DFT results

Formula, Symmetry, Theory, Density of states within about 0.2 eV of the Fermi energy [states/eV per atom]
ZrTa₃Sn₂, "Fmm2, #42", DFT-LDA, 0.720
HfTiAs, "P6̄2m, #189", TASK, 0.910